Computed values

Al8Ru (101) in I4/mmm, film thickness 14.2 Å
functional: GGA-PBEsol
γ_surf: 1.24 J m⁻²

Al3Nb2Rh (10-10) in P6_3/mmc, film thickness 13.5 Å
functional: HSE06
remark: doubtful: it includes the strain energy of another functional's geometry
γ_surf: 1.97 J m⁻²

Sc4HfAl2 in R-3m, (10-11) surface, 12.3 Å film
functional: HSE06
remark: doubtful: it includes the strain energy of another functional's geometry
γ_surf: 1.46 J m⁻²

Ru2IrSi3 in P4/mmm, (101) surface, 5.6 Å film
functional: r²SCAN+SOC
remark: doubtful: it includes the strain energy of another functional's geometry
γ_surf: 1.86 J m⁻²

Ag4In2Zn (100) in C2/m, film thickness 11.6 Å
functional: GGA-PBEsol
γ_surf: 0.84 J m⁻²

NiPt4V5 (101) in P4/mmm, film thickness 5.3 Å
functional: HSE06
remark: doubtful: it includes the strain energy of another functional's geometry
γ_surf: 2.41 J m⁻²

germanium(IV) oxide (001) in Pnma, film thickness 12.2 Å
functional: r²SCAN+rVV10
remark: doubtful: it includes the strain energy of another functional's geometry
γ_surf: 1.73 J m⁻²

Br6Li2U (110) in C2/m, film thickness 11.3 Å
functional: HISS
remark: doubtful: it includes the strain energy of another functional's geometry
γ_surf: 0.01 J m⁻²

MgPt2SnSr (100) in I-4m2, film thickness 4.3 Å
functional: r²SCAN
γ_surf: 1.01 J m⁻²

S3SeSnW (110) in Imm2, film thickness 5.1 Å
functional: MACE-MPA-0 (machine-learned potential)
γ_surf: 0.25 J m⁻²

GaNi4Ta (100) in C2/m, film thickness 6.4 Å
functional: HISS
remark: doubtful: it includes the strain energy of another functional's geometry
γ_surf: 2.05 J m⁻²

FeNbNi2 (100) in I4/mmm, film thickness 3.6 Å
functional: HSEsol
remark: doubtful: it includes the strain energy of another functional's geometry
γ_surf: 2.55 J m⁻²